Computed values

| crystal | space group | system | theory | remark | surface energy σ [J/m²] |
|---|---|---|---|---|---|
| Sc2InO | Cmcm | (001) surface | r²SCAN | - | 1.28 |
| CaBi4O9 (calcium bismuth oxide) | P2/c, No. 13 | (110) slab | r²SCAN | - | 0.62 |
| Co-Al compound Co2Al3 | P-3m1, No. 164 | (11-20) slab | r²SCAN | - | 1.88 |
| Ni-In compound Ni2In3 | P-3m1, No. 164 | (0001) slab, NSP calculation | r²SCAN | - | 1.21 |
| Sc2ZrN3 (scandium zirconium nitride) | Immm, No. 71 | (010) slab | r²SCAN | - | 1.48 |
| AgCdAlTe3 (silver cadmium aluminum telluride) | Cm, No. 8 | (100) slab | r²SCAN | may be polar | 0.33 |
| CsCu3O2 | P-3m1 | (0001) surface | r²SCAN | may be polar | 0.65 |
| Fe-Pd compound Fe2Pd | Fd-3m, No. 227 | (110) slab | r²SCAN | - | 2.02 |